DFT results

Task: estimate the SevenNet-l3i5+D3(BJ) (machine-learned potential) result for Hf₂N₂O (No. 15).
Answer: ΔE vs. P2/c order -27.53 meV atom⁻¹